Calculated properties

MgZnPb2As4 (space group I-4) by DFT (PBEsol) => formation energy -0.04 eV per atom